Crystal  Symmetry  Case  Method  Remark  Result
Sc$_3$GeN$_2$  P6$_3$/mmc  Cl interstitial  r2SCAN  with one Ge atom pushed out of its site  lattice volume expansion due to a single chlorine interstitial 17.3 Å3
TiVO$_4$  C2/m  (201) surface plane  r2SCAN  -  work function φ 5.59 eV
LiSrHf$_7$O$_{16}$  P1  -  PBEsol  the magnetic order is undecided  max. atomic moment 0.12 μB; volume magnetization μ$_{0M}$ 0.03 T; absolute value of the spin polarization at E$_F$ 51 %; energetic preference for ferromagnetism over the lowest-lying alternative ordering 1 meV per magnetic atom
Hf$_2$(CN$_2$)N$_2$  P-3m1  (01-11) surface plane  r2SCAN  -  surface energy γ 1.04 J/m²
CaZnOS  P63mc  Tl on Ca's site  the study of a defect (r2SCAN, along one configuration coordinate)  -  FWHM of the defect emission band at 300 K 0.52 eV; total Huang-Rhys (HR) factor of the defect centre 17.3
LiSr2Pt4Si3  P-4m2  -  r2SCAN  -  heat of formation -0.97 eV per atom
CsCuZrSe$_3$  Cmcm  temperature: 300, doping: 20  r2SCAN's bands with HSE06's correction to the gap (without spin-orbit coupling)  -  theoretical energy gap E$_g$ of the underlying band structure (overlap taken as negative) 1.03 eV
Sc$_4$Pd$_3$Cu  P4/mmm  (103) surface plane  r2SCAN  perhaps lowered by a distortion  surface energy γ 1.44 J/m²